{"formula": "orthorhombic lithium magnesium nitride", "sg": "#62", "xc": "DFT-r2SCAN", "electronic part of the relative permittivity at the r²SCAN level": 4.57}
{"formula": "Li2Al2SiS6", "sg": "Fdd2", "xc": "DFT-r2SCAN", "electronic part of the relative permittivity at the r²SCAN level": 4.12}
{"formula": "magnesite (MgCO3)", "sg": "R-3c", "xc": "DFT-r2SCAN", "electronic part of the relative permittivity at the r²SCAN level": 2.65}
{"formula": "hexagonal ScGa(CN2)3", "sg": "#188", "xc": "DFT-r2SCAN", "electronic part of the relative permittivity at the r²SCAN level": 4.10}